{"formula": "Al3Ga4Sb7", "sg": "R3m, #160", "xc": "rev-vdW-DF2", "calculated E_gap [eV]": 0.26}
{"formula": "GaTa6Si", "sg": "Pm-3, #200", "xc": "PET-OMat-S (machine-learned potential)", "remark": "without LO-TO splitting", "highest optical phonon frequency at Γ [cm⁻¹]": 233}
{"formula": "K3H2Cl", "sg": "P-3m1, #164", "xc": "SevenNet-0 (machine-learned potential)", "formation energy from the elements [eV per atom]": -0.78}
{"formula": "AlWNb6", "sg": "Pm-3, #200", "xc": "PET-MAD-S 1.6 (machine-learned potential)", "bulk modulus [GPa]": 147}
{"formula": "FeSi2", "sg": "Fm-3m", "xc": "RPA@PBEsol", "remark": "doubtful: it includes the strain energy of another functional's geometry", "formation energy from the elements [eV per atom]": -0.10, "measured": "FeSi2 (Cmce): formation enthalpy = -0.282 eV/atom (298 K)"}
{"formula": "CdZnSn2As4", "sg": "I-4", "xc": "MACE-MPA-0 (machine-learned potential)", "C44 [GPa]": 25.70, "Poisson's ratio (Voigt–Reuss–Hill average)": 0.343, "longitudinal acoustic velocity (polycrystalline average) [km/s]": 3.854, "speed of sound (shear waves, polycrystal) [km/s]": 1.884, "θ_D from the mean sound velocity [K]": 208.0}
{"formula": "PdPtRu2", "sg": "P4/mmm, #123", "xc": "r2SCAN+rVV10", "electronic density of states near the Fermi level (within about 0.2 eV) [states/eV per atom]": 1.482, "Fermi-surface average of v_F [10⁵ m/s]": 3.764}
{"formula": "AlGaInYSb4", "sg": "Pm, #6", "xc": "HSE06", "electron band mass [m_e]": 0.11}
{"formula": "YMgNO", "sg": "P4/mmm, #123", "xc": "PBEsol", "electron band mass [m_e]": 0.24}
{"formula": "InCuAuHf", "sg": "F-43m, #216", "xc": "WC", "V/N [Å^3/atom]": 17.5}
{"formula": "GeC", "sg": "P42/mnm", "xc": "PET-OMat-S (machine-learned potential)", "total energy with respect to the R3m structure [meV atom⁻¹]": 88.36}
{"formula": "10H-SiC", "sg": "P3m1, #156", "case": "-0.5% (10-10) biaxial strain", "xc": "r2SCAN", "c-axis length [Å]": 25.06, "volumetric mass density [g/cm^3]": 3.249, "mean nearest-neighbour distance [Å]": 1.879, "shortest bond length from Si to its first coordination sphere [Å]": 1.878, "longest Si–neighbour distance in the first coordination sphere [Å]": 1.886, "ε_zz (z normal to the (10-10) plane) [%]": 0.154, "measured": "unstrained SiC (phase not stated): density = 3.21 g/cm³ (platelets); unstrained SiC (α-SiC X, hexagonal, P3m1): a = 3.079, c = 25.184 Å"}